Simulation summary

RPBE predicts that Hf at the Σ17 (530)[001] symmetrical tilt grain boundary in body-centred cubic Mo (0.87 nm² per solute atom) (remark: the same calculation in r2SCAN missed its lab check) has a solute binding energy at the most stable site relative to a substitutional site in bulk Mo, negative if bound of -0.50 eV.